Calculated properties

the reaction Rh(hfac)(CO)2* + O* → Rh(hfac)(CO)* + CO2* on Rh(111) (hfac: hexafluoroacetylacetonate) was studied in rev-vdW-DF2 (remark: the saddle is only one stage's, and another may be higher; DFT didn't follow the whole path), where its transition-state Rh–C bond length for the bond being broken equals 1.99 Å, its length of the forming C-O bond in the transition state equals 1.64 Å, its imaginary frequency of the transition state (magnitude, rigid slab) equals 354 cm-1, its net atomic Bader charges summed over the adsorbate in the transition state equals -1.40 e and its E_ZPE(TS) − E_ZPE(IS) equals -0.02 eV.